With PBEsol+DMFT, we obtain for Y2CoMnCSi2 in Cm a long-time d-shell moment in the paramagnet (maximum over sites) of 0.262 μ_B, a largest equal-time local magnetic moment of any d shell of 1.895 μ_B and a quasiparticle mass enhancement of 1.194.

With PBEsol+DMFT, we obtain for AlVLa2O6 in P4/mmm, no. 123 a long-time d-shell moment in the paramagnet (maximum over sites) of 1.876 μ_B and a largest equal-time local magnetic moment of any d shell of 2.121 μ_B.

With PBEsol+DMFT, we obtain for MnLaGe in P4/nmm, no. 129 (under uniaxial strain of -2% in the [001] direction) a long-time d-shell moment in the paramagnet (maximum over sites) of 2.508 μ_B and a largest equal-time local magnetic moment of any d shell of 2.985 μ_B.

Calculations on alpha-MnMoO4-type chromium(III) vanadate (under 1.5 GPa pressure) with PBEsol+DMFT yield a long-time d-shell moment in the paramagnet (maximum over sites) of 2.865 μ_B and a largest equal-time local magnetic moment of any d shell of 3.027 μ_B.

With PBEsol+DMFT, we obtain for TaCoNiGa in F-43m a long-time d-shell moment in the paramagnet (maximum over sites) of 0.367 μ_B, a largest equal-time local magnetic moment of any d shell of 1.445 μ_B and a quasiparticle mass enhancement of 1.406.

Calculations on Pd3Co in Pmmn, no. 59 with PBEsol+DMFT yield a long-time d-shell moment in the paramagnet (maximum over sites) of 1.900 μ_B and a largest equal-time local magnetic moment of any d shell of 2.036 μ_B.

With PBEsol+DMFT, we obtain for Ru5Pt3 in C2/m (on the lattice of Fe5Pt3) a long-time d-shell moment in the paramagnet (maximum over sites) of 0.129 μ_B, a largest equal-time local magnetic moment of any d shell of 1.575 μ_B and a quasiparticle mass enhancement of 1.163.

With PBEsol+DMFT, we obtain for NiGa2S4 (nickel thiogallate) in C2/m, no. 12 ((001) biaxial strain, ε = -4.5%) a long-time d-shell moment in the paramagnet (maximum over sites) of 0.990 μ_B and a largest equal-time local magnetic moment of any d shell of 1.295 μ_B.

With PBEsol+DMFT, we obtain for ReVTe4 in Cm, no. 8 (under 4 GPa pressure) a long-time d-shell moment in the paramagnet (maximum over sites) of 0.195 μ_B, a largest equal-time local magnetic moment of any d shell of 1.855 μ_B and a quasiparticle mass enhancement of 1.117.

Calculations on AgCo3Rh in R3m, no. 160 with PBEsol+DMFT yield a long-time d-shell moment in the paramagnet (maximum over sites) of 1.308 μ_B, a largest equal-time local magnetic moment of any d shell of 1.792 μ_B and a quasiparticle mass enhancement of 3.334.

With PBEsol+DMFT, we obtain for hexagonal zinc metatitanate a long-time d-shell moment in the paramagnet (maximum over sites) of 0.000 μ_B and a largest equal-time local magnetic moment of any d shell of 1.172 μ_B.

With PBEsol+DMFT, we obtain for Zn4FeRu in Pmmm, no. 47 a long-time d-shell moment in the paramagnet (maximum over sites) of 1.801 μ_B, a largest equal-time local magnetic moment of any d shell of 2.250 μ_B and a quasiparticle mass enhancement of 3.445.

With PBEsol+DMFT, we obtain for Au4Cr in C2/m, no. 12 a long-time d-shell moment in the paramagnet (maximum over sites) of 4.327 μ_B and a largest equal-time local magnetic moment of any d shell of 4.413 μ_B.

Calculations on Al3Pt2Co3 in R-3m, no. 166 with PBEsol+DMFT yield a long-time d-shell moment in the paramagnet (maximum over sites) of 1.407 μ_B, a largest equal-time local magnetic moment of any d shell of 1.753 μ_B and a quasiparticle mass enhancement of 4.548.

Calculations on AgFe2SbTe4 in Aem2 (+2.4% biaxial strain in the (001) plane, other dimensions held) with PBEsol+DMFT yield a long-time d-shell moment in the paramagnet (maximum over sites) of 2.689 μ_B and a largest equal-time local magnetic moment of any d shell of 2.828 μ_B.

With PBEsol+DMFT, we obtain for AlCu5Co in I4mm, no. 107 a long-time d-shell moment in the paramagnet (maximum over sites) of 1.217 μ_B, a largest equal-time local magnetic moment of any d shell of 1.691 μ_B and a quasiparticle mass enhancement of 3.432.

With PBEsol+DMFT, we obtain for Ag2MnSiSe4 in I-4 a long-time d-shell moment in the paramagnet (maximum over sites) of 4.794 μ_B and a largest equal-time local magnetic moment of any d shell of 4.816 μ_B.

With PBEsol+DMFT, we obtain for Al2Mn3Si in Cmmm, no. 65 (fixed Mn3Al2Ge cell) a long-time d-shell moment in the paramagnet (maximum over sites) of 2.148 μ_B and a largest equal-time local magnetic moment of any d shell of 2.694 μ_B.

With PBEsol+DMFT, we obtain for Ni2Co2Fe3Mn in Amm2, no. 38 (under 10 GPa pressure) a long-time d-shell moment in the paramagnet (maximum over sites) of 1.518 μ_B, a largest equal-time local magnetic moment of any d shell of 2.408 μ_B and a quasiparticle mass enhancement of 2.795.

With PBEsol+DMFT, we obtain for Ga2AgPt4Fe in P4/mmm, no. 123 (remark: not the ground state) a long-time d-shell moment in the paramagnet (maximum over sites) of 2.793 μ_B and a largest equal-time local magnetic moment of any d shell of 2.932 μ_B.

With PBEsol+DMFT, we obtain for AlCo2Nd2 in Immm, no. 71 (under 5 GPa pressure) a long-time d-shell moment in the paramagnet (maximum over sites) of 0.152 μ_B, a largest equal-time local magnetic moment of any d shell of 1.413 μ_B and a quasiparticle mass enhancement of 1.244.

With PBEsol+DMFT, we obtain for Pd12Pt3Fe in P4/mmm, no. 123 (under 10 GPa pressure) a long-time d-shell moment in the paramagnet (maximum over sites) of 3.054 μ_B and a largest equal-time local magnetic moment of any d shell of 3.169 μ_B.

Calculations on MnFe2Si in Fm-3m with PBEsol+DMFT yield a long-time d-shell moment in the paramagnet (maximum over sites) of 2.671 μ_B and a largest equal-time local magnetic moment of any d shell of 3.016 μ_B.

With PBEsol+DMFT, we obtain for NbS2 (niobium(IV) sulfide) in P4_2/mnm, no. 136 a long-time d-shell moment in the paramagnet (maximum over sites) of 0.176 μ_B, a largest equal-time local magnetic moment of any d shell of 1.678 μ_B and a quasiparticle mass enhancement of 1.143.